Calculated properties

formula; symmetry; case; functional; remark; result
a free-standing (001) film of 2 cation layers cut from tetragonal (P42/nmc) ZrO2; -; indexed on a 3.6 × 3.6 × 5.2 Å cell, in-plane lattice relaxed, with areas as cut, bare; r2SCAN+rVV10; "the same calculation in HSE06 missed its lab check; the k-mesh can miss a band edge"; ionisation energy I from bulk E_v (mean of top and bottom faces) 7.90 eV
5-layer stack of MoS2 in AbA BaB CbC BcB CbC stacking; -; stacking notation starts at the bottom, capitals mark anions; rev-vdW-DF2 with spin-orbit coupling; not checked against measurements; "change in average atomic-site electrostatic potential from layer 1 to layer 2 (numbered from the bottom up) 10.3 mV; change in average atomic-site electrostatic potential from layer 2 to layer 3 (numbered from the bottom up) 62.0 mV; change in average atomic-site electrostatic potential from layer 3 to layer 4 (numbered from the bottom up) -0.4 mV; change in average atomic-site electrostatic potential from layer 4 to layer 5 (numbered from the bottom up) -8.7 mV"
third intermediate in the aqueous cleavage of the Si-O bond of Si(OH)2F-OSiH3 (a cluster model of SiO2) by water; -; "3 further explicit waters, in pure water, associative path; at this point: adduct"; ωB97M-V/SMD//B3LYP-D4; -; "Si-O WBO (bond to leaving group) 0.38; IAO partial charge of the central Si 1.93 e; IAO charge on the leaving O -0.85 e"
gas-phase dissociative ionization e⁻ + Cu(acac)(SMe2) → Cu(acac)⁺ + Me2S + 2 e⁻; -; acac: acetylacetonato; ωB97M-V//ωB97X-D3(BJ); "not checked against measurements; the double hybrid and the other functionals disagree"; minimum energy thermochemically required for the reaction at 0 K 8.99 eV
gaseous BCl3(py); -; name: trichloro(pyridine)boron; B2GP-PLYP-D3(BJ)//ωB97X-D3(BJ); not checked against measurements; "ionization energy without geometry relaxation 9.98 eV; AIE 9.41 eV; EA_v 0.80 eV; adiabatic electron affinity (AEA) 1.22 eV; anion VDE 1.45 eV"
4H-silicon carbide; -; O substitutional on C, 4H polytype, charge +1, spin 1/2, on the hexagonal site of C, about Cs symmetry, nucleus: Si with 4 C at 1.88 to 1.89 Å, 3.09 Å from the atom with the most spin, mean of 2 alike; HSE06; the isotropic part lacks core polarization; "eigenvalue of A(²⁹Si) closest to zero -29.2 MHz; ²⁹Si hyperfine parameter A_2 (principal values ordered by magnitude) -29.8 MHz; ²⁹Si principal hyperfine coupling constant of largest magnitude -33.1 MHz"
the aqueous oxidation of the Si-Si bond of Si(OH)F2-SiH3 (a cluster model of silicon) by H2O2; -; 3 further explicit waters, etchant at 1 mol/L, multistep oxidation; B3LYP-D4/C-PCM; this method missed its lab check; Gibbs free energy rise ΔG (25 °C, between the two barrier-defining points of ωB97M-V) 60.6 kJ/mol
pair of neutral Cr and Hf atoms in vacuum; -; ΔE = E_pair − ΣE_atom, lowest electronic state identified; scalar-relativistic PBE0; not checked against measurements; "interaction energy ΔE_int at 0.3 Å 9571.4 eV; interaction energy ΔE_int at 0.35 Å 6362.4 eV; interaction energy ΔE_int at 0.4 Å 4315.1 eV; interaction energy ΔE_int at 0.45 Å 2991.6 eV; interaction energy ΔE_int at 0.5 Å 2129.0 eV; interaction energy ΔE_int at 0.6 Å 1146.9 eV"
added Rh atom in a-Mo2C; -; initially placed in the largest voids and relaxed, averaged over sites; RPBE on r2SCAN geometries; "the same calculation in r2SCAN missed its lab check; a learned potential made the glass; some hops end in hardly any well; single hops understate the barrier to diffusion"; "lowest hopping barrier (single jump) 2.06 eV; solution energy at the saddle point of the lowest-barrier hop, relative to bulk Rh 2.80 eV"
gas-phase abstraction Mo(PhEt)2 + OH → Mo(cyclo[C(CHCH3)CHCHCHCHCH])(PhEt) + H2O; -; PhEt: ethylbenzene; transition-state theory with Eckart tunneling on PW6B95-D3(BJ)//ωB97X-D3(BJ); "not checked against measurements; in ωB97M-V at 300 °C it's limited by collisions, so only an upper bound; overstated, as the saddle lies below the reactants"; "log10 k_HPL at 100 °C (k in cm³/molecule/s) -9.3; log10 k_HPL at 200 °C (k in cm³/molecule/s) -9.2; log10 k_HPL at 300 °C (k in cm³/molecule/s) -9.2; log10 k_HPL at 400 °C (k in cm³/molecule/s) -9.1"
amorphous phase of In-Ga-Zn-O with 10:1:1 cation stoichiometry; -; O atom (neighbours Ga at 1.86 Å (which has 4 O), In at 2.15 Å (6 O), In at 2.20 Å (6 O), In at 2.32 Å (7 O)), melt-quench model no. 1, without defects, 1 eV smearing, energy calibration from the experimental ZnO peak position; LAK with a full core hole on r2SCAN geometries; "not checked against measurements; a learned potential made the glass"; "O K-edge absorption cross section at the 1st of 2 peaks 0.98 Mb; peak absorption cross section at the oxygen K edge (2nd peak out of 2) 1.07 Mb"
Mo; Im-3m; slip by 1/2[1-11] on (110), under 3% tensile strain along the plane's normal, counting the work against that constant stress; r2SCAN; -; magnitude of the slip vector 2.729 Å
EtOH adsorbed on amorphous HfO2 with 6.7 F per nm²; -; coverage 0.84 per nm², intact; ωB97M-V//r2SCAN+rVV10; "not checked against measurements; one small patch, and a learned potential made the glass; the surface is metastable, as it has a lower form; a bond of the surface opens"; E_slab+ads − E_slab − E_ads,free -1.56 eV
tetragonal Al3Os2; No. 139; 0.2 at% Al above stoichiometry; PBEsol + transition-state theory with r2SCAN vibrations; "the same calculation in r2SCAN missed its lab check on diffusion in compounds; a lower path may exist; uses lower magnetic states in which it wasn't relaxed"; "in-plane (basal) diffusion activation energy Q at 300 °C for net transport of entire formula units (not tracer diffusion) 3.68 eV; lg(D_⊥c/(cm²/s)) for net, non-tracer transport of complete formula units, T = 100 °C -50.4; lg(D_⊥c/(cm²/s)) for net, non-tracer transport of complete formula units, T = 300 °C -33.9; lg(D_⊥c/(cm²/s)) for net, non-tracer transport of complete formula units, T = 400 °C -29.0"
In-Ga-O in the amorphous phase (In:Ga at. ratio 3:1); -; "O atom (bonded to 1 In and 2 Ga; 3.54 Å from the defect) at interstitial H (charge +1; as a hydroxyl; nearest metals In at 2.4 Å, Ga at 2.7 Å, In at 2.7 Å, In at 2.8 Å and In at 2.9 Å)"; LAK on r2SCAN geometries; "such values missed their lab check; a learned potential made the glass"; C_Q (e²qQ/h) of ¹⁷O 5.66 MHz
Pca21-phase HfO2 containing Ce on 12.5% of the cation sites, the dopants grouped on adjacent sites; -; polarization flipped uniformly in a stress-free Hf28Ce4O64 cell, polar layers and nonpolar spacers trading roles; PBEsol; "not checked against measurements; another path to the same state is lower"; barrier height for polarization switching 75.8 meV per formula unit
cubic boron arsenide; -; Zn in an interstitial position, charge state +2, free-carrier scattering neglected; HSE06 (partly with r2SCAN force constants) + T-matrix and Boltzmann transport; the same calculation in r2SCAN missed its lab check on dopants that give free carriers; "defect density required to reduce the lattice thermal conductivity by 10% at 300 K 3.2e+17 cm^-3; defect density required to reduce the lattice thermal conductivity by 50% at 300 K 3.4e+18 cm^-3"
the aqueous oxidation of the Ge-Si bond of GeH(GeH3)(SiH3)-SiH3 (a cluster model of SiGe) by H2O2; -; 3 further explicit waters, etchant at 1 mol/L, multistep oxidation; ωB97M-V/SMD//B3LYP-D4; "this method missed its lab check; ωB97M-V's barriers for Ge and SiGe are far above those from measured etch rates"; "Gibbs free energy barrier at 25 °C (largest rise from the reactants or any preceding minimum) 129.3 kJ/mol; log10(k_Eyring/s⁻¹) per bond at 25 °C with 1 mol/L etchant -9.9; Eyring log(k_2/M⁻¹ s⁻¹) per bond at 25 °C and infinite dilution -9.9"
gaseous B(SiH3)3; -; name: tris(silyl)borane; binary-encounter-Bethe (BEB) theory on Hartree-Fock orbitals with an ωB97M-V threshold; not checked against measurements; "total electron impact ionisation cross-section at 10 eV 0.0294 Å²; total electron impact ionisation cross-section at 12 eV 0.761 Å²; total electron impact ionisation cross-section at 15 eV 2.74 Å²; total electron impact ionisation cross-section at 20 eV 6.75 Å²; total electron impact ionisation cross-section at 30 eV 12.0 Å²; total electron impact ionisation cross-section at 50 eV 15.2 Å²"
a Si dangling bond (backed by two Si and one O) with added Cl near the interface of HfO2 on Si(001); -; 0.6 Å into the Si from interface 2, the lower (001) face of Si against HfO2; HISS; "one site in one model; the site was built around H, so may be tight; a lower structure may be missing; not checked against measurements"; "Cl binding energy at fixed charge state q = 0 (free-atom reference, positive = bound) 4.15 eV; binding energy E_b with respect to a free Cl atom (E_F at the Si VBM, E_b > 0 if bound) 3.69 eV; dissociation energy to release a free Cl atom with the Fermi level at midgap of Si (positive if bound) 4.15 eV; energy gained on binding a free chlorine atom when the Fermi level lies at the conduction band minimum of silicon 4.08 eV"
δ-Ni2Si(100) slab with one atom of its terminating Ni plane replaced by Ge; -; b < a < c setting; r2SCAN+rVV10 on rescaled rev-vdW-DF2 geometries; "the same calculation in rev-vdW-DF2 missed its lab check on pure metals; the clean slab may be magnetic"; substitution energy of Ge for Ni relative to solid Ge and ferromagnetic bulk Ni -0.29 eV
gas-phase reaction Lu(OiPr)3 → Lu(OiPr)2 + OiPr; -; -; ωB97M-V//PBE0-D3(BJ); not checked against measurements; "bond dissociation enthalpy, ΔH_298 452.8 kJ/mol; ΔG (298 K, 1 bar) 405 kJ/mol; ΔG (500 K, 1 bar) 370 kJ/mol; ΔG (700 K, 1 bar) 334 kJ/mol"
amorphous phase of In-Ga-Zn-O with 2:2:1 cation stoichiometry; -; "Ga atom (with a share of the trapped electrons; neighbours O at 1.85, 1.87 and 1.91 Å; nearest metal In at 2.69 Å; 5.87 Å from the defect) at interstitial H (charge -1; as a hydroxyl; nearest metals Zn at 2.5 Å, In at 2.6 Å, In at 2.6 Å, Zn at 2.9 Å and Ga at 3.0 Å)"; r2SCAN; "such values missed their lab check; a learned potential made the glass; metals trap two of the electrons, and in HSE06 such forms are almost never as stable as charge +1; includes a lasting rearrangement of the glass"; "⁷¹Ga quadrupolar coupling constant C_Q -15.7 MHz; quadrupole asymmetry parameter η 0.61"
gaseous Ru(CO)4(thf)⁺; -; doublet, cation of: tetracarbonyl(tetrahydrofuran)ruthenium; ωB97X-D3(BJ); -; largest carbon–ruthenium–oxygen bond angle 169 deg
amorphous Si3N4 with 4.3 NH2 and 4.3 NH per nm²; -; reaction W(CO)6 → WC6O6* (in which the surface's Si-N bond parts), 1.16 nm² cell, gas at 10 Pa; transition-state theory on r2SCAN+rVV10; "this method missed its lab check on sticking probabilities; its edge-sharing tetrahedra may be unusually reactive; one patch of a glass that a learned potential made; the product can fall back, so it assumes a further step that takes 1 s; the slab has a lower form"; "log10(net TOF / s⁻¹) at 150 °C, without competing reactions -10.0; log10(net TOF / s⁻¹) at 250 °C, without competing reactions -8.4; log10(net TOF / s⁻¹) at 350 °C, without competing reactions -7.4; log10(net TOF / s⁻¹) at 450 °C, without competing reactions -7.5"
AlMe2Cl adsorbed on bare TiN(100); -; coverage 0.86 per nm², intact; vdW-DF2; the same calculation in r2SCAN+rVV10 missed its lab check; adsorption energy referenced to half a gas-phase [AlMe2Cl]2 molecule -1.11 eV
amorphous phase of In-Ga-Zn-O with 5:1:6 cation stoichiometry; -; "O atom (bonded to 3 In and 1 Zn; to 2 In and 2 Zn without the defect; 2.50 Å from the defect) at an O vacancy (charge +2; the missing O was bonded to 2 In and 2 Zn; nearest metals Zn at 1.9 Å, In at 2.2 Å, In at 2.3 Å, Zn at 2.6 Å and Ga at 3.2 Å)"; r2SCAN; "not checked against measurements; a learned potential made the glass; without the cell's charged background, about 0.2 eV higher per unit of positive charge; with the core hole its sign may differ"; "O 1s XPS binding energy shift (initial-state approximation) referenced to the mean of all O sites in the defect-free film 0.11 eV; initial-state O 1s core-level binding energy shift relative to the same atom in the defect-free structure 0.25 eV"
Si(110), with one H on each top Si atom; -; etch step (*Si)(*SiH)2SiF + HF(g) → (*Si)(*SiH)SiF2 + *SiH2 (HF breaking the Si-Si chain bond), 1.25 nm² cell; r2SCAN+rVV10; its k-points omit Γ, so the gap may be too wide; "theoretical E_g of the thin slab before reaction, surface states included 2.08 eV; theoretical E_g of the thin slab at the TS, surface states included 2.05 eV; theoretical band gap of the thin slab with adsorbed products, including surface states 2.05 eV"
single Mo adatom on a free-standing h-BN monolayer containing a single B vacancy; -; adatom at its adsorption site, supercell with 71 sheet atoms; HSE06+rVV10 on r2SCAN+rVV10 geometries; -; "highest occupied eigenvalue aligned to the electrostatic vacuum potential on the atom's side -4.88 eV; lowest unoccupied molecular orbital (LUMO) energy with respect to the vacuum on the atom's side of the sheet -1.81 eV"
the second transition state in the aqueous cleavage of the Si-O bond of Si(OH)3-OSiH3 (a cluster model of SiO2) by HF2⁻; -; "3 further explicit waters, etchant at 1 mol/L, associative path; at this point: Si-O breaks and H transfer"; ωB97M-V/SMD//B3LYP-D4; -; "Si-O WBO (bond to leaving group) 0.21; IAO partial charge of the central Si 1.95 e; IAO charge on the leaving O -0.89 e"
one Cu atom on free-standing pristine graphene, at 2% biaxial tension; -; -; rev-vdW-DF2 on r2SCAN+rVV10 geometries; the same calculation in r2SCAN+rVV10 missed its lab check; "depth of the deepest binding site below the free-atom energy (positive if bound) 0.44 eV; ΔE_TS for atom permeation, referenced to the gas-phase atom 7.73 eV"
antipolar orthorhombic (Pbca) HfO2 with Sn on 3.12% of the cation sites and uncompensated vacancies on 3.12% of the O sites; -; stress-free, one quasi-random Hf31SnO62 cell; r2SCAN+rVV10; -; "effective coordination number around Sn 3.8; mean Sn bond length 2.363 Å; effective coordination number around Hf 6.7; mean Hf bond length 2.131 Å; effective coordination number around O 3.4; mean O bond length 2.130 Å"